Computed values

compound; symmetry; theory; result
ZnPd8Fe2; C2/m; r²SCAN; "worst-axis ρ0λ 18.2 ×10⁻¹⁶ Ω m²; transport spin polarization Pt 58 %"
AuRhSnSe3; Cmcm; r²SCAN; worst-axis ρ0λ 62.3 ×10⁻¹⁶ Ω m²
Zn8Au2Pt; C2/m; r²SCAN; worst-axis ρ0λ 13.2 ×10⁻¹⁶ Ω m²
GaTa3B2; P6_3/mmc; r²SCAN; worst-axis ρ0λ 25.6 ×10⁻¹⁶ Ω m²
Ca2Zn3Al; Cm; r²SCAN; worst-axis ρ0λ 29.1 ×10⁻¹⁶ Ω m²
InCoY2C; P4/mmm; r²SCAN; worst-axis ρ0λ 26.7 ×10⁻¹⁶ Ω m²
RhZr4; I4/m; r²SCAN; worst-axis ρ0λ 14.3 ×10⁻¹⁶ Ω m²
HfTiSi4; Amm2; r²SCAN; worst-axis ρ0λ 59.8 ×10⁻¹⁶ Ω m²
PtRhGe4; C2/c; r²SCAN; worst-axis ρ0λ 24.2 ×10⁻¹⁶ Ω m²
Sn8Ag2Ir; P-1; r²SCAN; worst-axis ρ0λ 32.5 ×10⁻¹⁶ Ω m²
Co6Ge5; C2/m; r²SCAN; "worst-axis ρ0λ 38.0 ×10⁻¹⁶ Ω m²; transport spin polarization Pt -5 %"
ZnPd4La2Ge3; P-4m2; r²SCAN; worst-axis ρ0λ 27.2 ×10⁻¹⁶ Ω m²
AlPdNi; P4/nmm; r²SCAN; worst-axis ρ0λ 11.9 ×10⁻¹⁶ Ω m²
Ba6PTe2Br3; C2/m; r2SCAN+rVV10; worst-axis ρ0λ 38.7 ×10⁻¹⁶ Ω m²
AlZn2Ni2; Imma; r²SCAN; worst-axis ρ0λ 20.5 ×10⁻¹⁶ Ω m²
BaAu3Ga; P4/nmm; r²SCAN; worst-axis ρ0λ 39.0 ×10⁻¹⁶ Ω m²
ordered Sr1.5Ca0.5Au3Sn2; R-3m; r²SCAN; worst-axis ρ0λ 42.4 ×10⁻¹⁶ Ω m²
ZrHfMg3; P6_3mc; r²SCAN; worst-axis ρ0λ 32.4 ×10⁻¹⁶ Ω m²
AlZn11Ca; C2/m; r²SCAN; worst-axis ρ0λ 20.6 ×10⁻¹⁶ Ω m²
PaSc2Os3; P-3m1; r²SCAN; worst-axis ρ0λ 16.7 ×10⁻¹⁶ Ω m²
AgPd2Sc2; P4/mbm; r²SCAN; worst-axis ρ0λ 14.1 ×10⁻¹⁶ Ω m²
Pt2FeV2; C2/m; r²SCAN; "worst-axis ρ0λ 14.5 ×10⁻¹⁶ Ω m²; transport spin polarization Pt 8 %"
ScMg2Ga6; P6/mmm; r²SCAN; worst-axis ρ0λ 11.9 ×10⁻¹⁶ Ω m²
GaPtSr; Pnma; r²SCAN; worst-axis ρ0λ 17.1 ×10⁻¹⁶ Ω m²